{"formula": "LuTc4Ge2", "sg": "Cmmm", "xc": "r2SCAN", "volume [A^3/atom]": 17}
{"formula": "MnZn4", "sg": "C2/m", "xc": "r2SCAN", "volume [A^3/atom]": 14}
{"formula": "BiCoTeO6", "sg": "P-31c", "xc": "r2SCAN+U", "volume [A^3/atom]": 12}
{"formula": "NbRhTe2", "sg": "P2_1/c", "xc": "r2SCAN+rVV10", "volume [A^3/atom]": 24}